Crystal  System  Theory  Remark  E_t − E_v (+1/0), Si [eV]
O vacancy near the interface of Hf0.5Zr0.5O2/SiO2 on Si(001)  0.9 Å into the amorphous Hf0.5Zr0.5O2 from interface 3, the second interface of SiO2 with Hf0.5Zr0.5O2, at a site bonded to 1 Si + 2 Zr  r²SCAN  one site in one model; one charge is only metastable; the same calculation in HSE06 missed its lab check  -0.57